Simulation summary

ZrTaSi (100) (space group P4/nmm) (9.5 Å film) was studied in r²SCAN+SOC, where its mean density of states in a window of roughly ±0.2 eV centred on E$_{F}$ equals 0.815 states/eV per atom.

Fe2Pt2Pd5 (space group C2/m) was studied in r2SCAN, where its mean density of states in a window of roughly ±0.2 eV centred on E$_{F}$ equals 0.659 states/eV per atom, its spin polarisation of the electronic states near the Fermi level equals -40.92 % and its largest on-site spin moment equals 3.504 μ_B.